{"formula": "beta-GaCo", "case": "substitutional Al impurity at the Co site, substitution level 1/16", "xc": "PBEsol+DMFT", "largest persistent d-electron local moment in the paramagnet [μB]": 0.288, "highest instantaneous on-site magnetic moment of the d electrons [μB]": 1.388}
{"formula": "tetragonal Co3MnLa2As4", "sg": "P-4m2, tetragonal", "case": "substitutional P impurity at the As site (site 2 of 3), substitution level 1/16", "xc": "DFT-r2SCAN", "remark": "not the ground state", "total magnetic moment per cell [μB]": 20.94}
{"formula": "hexagonal Zn3Ti", "sg": "P63/mmc, hexagonal", "case": "(0001) face, d_slab = 8.5 Å", "xc": "DFT-r2SCAN", "mean distance to the closest neighbouring atom [angstrom]": 2.625, "film thickness measured between the outermost atomic centers [angstrom]": 6.529, "minimum interatomic distance [angstrom]": 2.595}
{"formula": "ZrTi2Pt9", "sg": "P-3m1", "xc": "DFT-r2SCAN", "density of states N(E) averaged over approximately EF ± 0.4 eV [states/eV per atom]": 0.538, "energy relative to the composition-weighted average of TiPt3 and ZrPt3 in their Pm-3m forms [meV atom⁻¹]": 9.452}
{"formula": "orthorhombic magnesium oxide (MgO)", "sg": "Ibam, orthorhombic", "case": "substitutional N impurity at the O site (site 1 of 3), substitution level 1/24", "xc": "r²SCAN+rVV10", "total magnetic moment per cell [μB]": 1, "maximum spin magnetic moment on a single atom [μB]": 0.529}
{"formula": "BaSrCl4", "sg": "R-3m", "xc": "DFT-PBEsol", "θD^el [K]": 214.1}
{"formula": "alpha-zirconium nitride chloride", "sg": "Pmmn, orthorhombic", "case": "nanosheet, N = 2 layers", "xc": "r²SCAN+rVV10", "ionization potential [eV]": 6.76}
{"formula": "tetragonal Fe2SrP4", "sg": "I4/mmm, tetragonal", "case": "neutral P antisite on the Fe site, 28-atom host supercell", "xc": "DFT-r2SCAN", "density of states N(E) averaged over approximately EF ± 0.4 eV [states/eV per atom]": 0.464}